Computed values

Compound & Space group & System & Method & Remark & Result \\
\hline
α-quartz SiO$_2$ & #154 & As$_\text{Si}$–O$_\text{i}$ complex, charge 0, spin 1/2, about C1 symmetry, nucleus: As with 5 O at 1.71 to 1.78 Å, part of the defect, 1.72 Å from the atom with the most spin & DFT-HSE06 & the isotropic part lacks core polarization; in a test radical the isotropic part was over 25% off the all-electron value & isotropic ⁷⁵As hyperfine coupling a -148 MHz; axial ⁷⁵As hyperfine coupling b (A∥ = a + 2b) -3.00 MHz \\
indium gallium zinc oxide & P2/m, #10 & Tc-for-Ga substitution, Ga and Zn ordered in rows, charge +2, spin 1, about Cs symmetry, nucleus: In with 6 O at 2.13 to 2.26 Å, 3.67 Å from the atom with the most spin, mean of 2 alike & DFT-HSE06 & the sign means little, as η is near 1 & quadrupole coupling eQVzz/h of ¹¹⁵In 157 MHz; field-gradient asymmetry η 0.96 \\